DFT results

We ran r²SCAN on AlAs in F4̄3m, no. 216 (under negative hydrostatic pressure) and found that its relative volume change at 0.8% mean linear strain is 2.4 %, its relative volume change at 2% mean linear strain is 6.1 %, its relative volume change at 4% mean linear strain is 12.5 %, its relative volume change at 6% mean linear strain is 19.1 %, its relative volume change at 8% mean linear strain is 26.0 % and its relative volume change at 10% mean linear strain is 33.1 %.